Simulation summary

r²SCAN-D4//ωB97X-D3(BJ) gives the gas-phase dissociative electron attachment e⁻ + SiH2(OMe) → SiH2 + OCH3⁻ (remark: not checked against measurements) a thermochemical onset at 0 K of 2.45 eV.